DFT results

[r2SCAN+rVV10 with HSE06 band edges] HgAg2GeTe2Se2 in #5, v_{Se}, at the defect's most favorable μ limit (remark: further charges may be stable): defect formation enthalpy with the Fermi energy at midgap = 0.92 eV
[r2SCAN with HSE06 band edges] MgSiAsP in #9, v_{As}, at the defect's most favorable μ limit: defect formation enthalpy with the Fermi energy at midgap = 2.85 eV
[r2SCAN+rVV10 with HSE06 band edges] ordered Cd0.5Zn0.5Se in #156, Se_{Cd}, at the defect's most favorable μ limit (remark: further charges may be stable): defect formation enthalpy with the Fermi energy at midgap = 1.47 eV
[r2SCAN with HSE06 band edges] delafossite RhAgO2 in #166, Rh_{i}, at the defect's most favorable μ limit: defect formation enthalpy with the Fermi energy at midgap = 4.69 eV
[r2SCAN with HSE06 band edges] magnesium selenate in #63, F_{O}, at (0, 0.24, 0.04), Wyckoff 8f, μ_i from equilibrium with the crystal's decomposition phases: defect formation enthalpy with the Fermi energy at midgap = 2.04 eV
[r2SCAN with HSE06 band edges] SrCuScS3 in Cmcm, Mg on Cu's site, in the growth that favours it most: defect formation enthalpy with the Fermi energy at midgap = 0.81 eV
[r2SCAN with HSE06 band edges] Ca3SiO in Pnma, interstitial Ca, in the growth that favours it most (remark: further charges may be stable): defect formation enthalpy with the Fermi energy at midgap = 4.40 eV
[r2SCAN with HSE06 band edges] yttrium oxytelluride in #139, v_{Te}, at the defect's most favorable μ limit (remark: further charges may be stable; Its formation energy is below zero at every Fermi level, so either the crystal takes up this defect in bulk, or a competing phase that would limit it isn't listed): defect formation enthalpy with the Fermi energy at midgap = -1.60 eV
[r2SCAN+rVV10 with HSE06 band edges] CuAlBr4 in P-42c, Ti on Al's site, in equilibrium with the phases into which the crystal would decompose: defect formation enthalpy with the Fermi energy at midgap = 0.91 eV
[r2SCAN+rVV10 with HSE06 band edges] t-tellurium, Se_{Te}, at the defect's most favorable μ limit: defect formation enthalpy with the Fermi energy at midgap = 0.04 eV
[r2SCAN+rVV10 with HSE06 band edges] AlGaInSb3 in #44, Tm_{In}, at the defect's most favorable μ limit: defect formation enthalpy with the Fermi energy at midgap = 1.85 eV
[r2SCAN with HSE06 band edges] strontium yttrium oxide in #227, O_{i}, at the defect's most favorable μ limit: defect formation enthalpy with the Fermi energy at midgap = 1.32 eV
[r2SCAN with HSE06 band edges] La3NbO4Se2F2 in Pnma, F vacancy, site 4c at 0.06 0.25 0.83, in the growth that favours it most (remark: further charges may be stable; By its imaginary polar vibration the perfect crystal would distort at 0 K, and these numbers are for the undistorted form): defect formation enthalpy with the Fermi energy at midgap = 0.45 eV
[r2SCAN with HSE06 band edges] Li8N2Te in #109, vanadium dopant on a Li site, Wyckoff position 8b at (0, 0.15, 0.18), most favourable chemical potential limit for the defect: defect formation enthalpy with the Fermi energy at midgap = 4.28 eV
[r2SCAN with HSE06 band edges] T-YTaO4 in I41/a, interstitial Y, in the growth that favours it most (remark: further charges may be stable): defect formation enthalpy with the Fermi energy at midgap = 3.32 eV
[r2SCAN+rVV10 with HSE06 band edges] SnHg2Rb2Te4 in #12, v_{Sn}, at the defect's most favorable μ limit (remark: further charges may be stable): defect formation enthalpy with the Fermi energy at midgap = -0.09 eV